Simulation summary

## Se4 Te1 Ti1 (C2/m, monoclinic)
HSE06 results
calculated band gap: 0.50 eV

## Fe1 Mo2 Nb1 Se8 (Pmm2, orthorhombic)
r2SCAN+rVV10 results
states at the Fermi level: 0.14 per eV per atom

## Y2Pd2Si (C2/c)
r2SCAN results
plasma frequency: 2.00 eV
rms Fermi velocity: 2.85 ×10⁵ m/s
resistivity times mean free path: 37.1 ×10⁻¹⁶ Ω m²
lowest plasma frequency: 1.91 eV
highest plasma frequency: 2.15 eV
resistivity times mean free path along best axis: 33.6 ×10⁻¹⁶ Ω m²

## Ca2 La1 Zn3 (P4/mmm, tetragonal)
r2SCAN results
formation energy: -0.27 eV/atom

## Au2 Pd2 Zn1 (C2/m, monoclinic)
r2SCAN results
states at the Fermi level per eV per atom of its element (Pd 4d): 0.28
states at the Fermi level per eV per atom of its element (Au 5d): 0.085
states at the Fermi level per eV per atom of its element (Zn 3d): 0.005

## vacancy-ordered double perovskite Cs2ZrCl6
r2SCAN+rVV10 results
energy above hull: 0.0 meV/atom
cohesive energy: 4.11 eV/atom
density: 3.45 g/cm³
observed: density = 3.33 g/cm³ (cubic)

## Pd4 Sb1 Sn1 (C2/m, monoclinic)
r2SCAN results
volume: 17.7 Å³/atom

## Cl3 O1 Ti1 (P21, monoclinic)
r2SCAN+rVV10 results
energy above hull: 30 meV/atom
cohesive energy: 4.31 eV/atom
density: 2.37 g/cm³

## Rh1 S2 Se1 Y4 (P2/m, monoclinic)
r2SCAN results
interband ε2 (0.5 eV): 45
interband ε2 (0.75 eV): 25
interband ε2 (1 eV): 13
interband ε2 (1.25 eV): 7.6
interband ε2 (1.5 eV): 5.0
interband ε2 (2 eV): 6.0

## Na1 O6 Rb1 V2 (C2/c, monoclinic)
r2SCAN results
distance to the next valence band: 0.00 eV

## La3 Ni2 Zn4 (C2/m, monoclinic)
r2SCAN results
mean Bader basin volume (La): 23.2 Å³
mean Bader basin volume (Ni): 20.7 Å³
mean Bader basin volume (Zn): 20.6 Å³

## Ag6 Sc1 Y2 (C2/m, monoclinic)
r2SCAN results
unscreened plasma energy of free electrons: 3.18 eV
least unscreened plasma energy over polarisations: 2.95 eV
lowest plasmon: 10.56 eV
plasmonic quality −ε1/ε2 at 633 nm: 0.26
sunlight absorbed by an opaque piece: 44 %
daylight through a 10 nm film: 38 %

## I6 In2 Np1 Rb1 (R3, rhombohedral)
r2SCAN+U results
electrons per atom (filled shells, Np 5f): 4.2
band centre from the valence band top (filled shells, Np 5f): -1.01 eV
electrons per atom (filled shells, I 5p): 5.3
band centre from the valence band top (filled shells, I 5p): -2.15 eV

## Ca8 Cu1 In2 (C2/m, monoclinic)
r2SCAN results
interband ε2 (3 eV): 5.0
interband ε2 (5 eV): 3.4

## C10H10Ag3N3O12S2 (Pc, monoclinic)
r2SCAN+rVV10 results
electrons per atom (filled shells, N 2p): 2.7
band centre from the valence band top (filled shells, N 2p): -6.89 eV
electrons per atom (filled shells, H 1s): 0.5
band centre from the valence band top (filled shells, H 1s): -6.93 eV
electrons per atom (filled shells, S 3p): 1.3
band centre from the valence band top (filled shells, S 3p): -7.24 eV

## B2 O6 Sr1 Ti1 (R-3, rhombohedral)
r2SCAN results
electrons per atom (filled shells, Ti 3d): 1.9
band centre from the valence band top (filled shells, Ti 3d): -3.42 eV
electrons per atom (filled shells, B 2p): 1.0
band centre from the valence band top (filled shells, B 2p): -4.27 eV
electrons per atom (filled shells, O 2p): 5.0
band centre from the valence band top (filled shells, O 2p): -2.54 eV